Simulation summary

## chalcopyrite BeGeP2
HSE results
computed energy gap: 1.61 eV

## Al1 As1 S4 (No. 23)
HSE results
computed energy gap: 2.86 eV

## Na2HfS3 (C2/m)
r²SCAN results
computed energy gap: 2.46 eV

## Fe1 O3 Sc1 (No. 194)
HSE results
computed energy gap: 3.04 eV

## Cu2 F8 Ni1 (No. 14)
HSE results
computed energy gap: 2.22 eV

## Ba2 Ca1 Sr4 (No. 12)
r²SCAN results
computed energy gap: 0.00 eV

## As2 O8 Rb3 Sc1 (No. 164)
HSE results
computed energy gap: 5.78 eV

## Ag1 Ga1 Te2 (No. 115)
HSE results
computed energy gap: 0.55 eV
measured: Ag1 Ga1 Te2 (chalcopyrite, I-42d): band gap 1.32 eV (300 K)